tetragonal Cu6TaNbS8 (space group P-4m2, No. 115) | r2SCAN | magnetization M 0.00 μ_B/atom
rhombohedral PdPt2Bi2 (space group R-3m, No. 166) | r²SCAN+rVV10 | bulk modulus B 128 GPa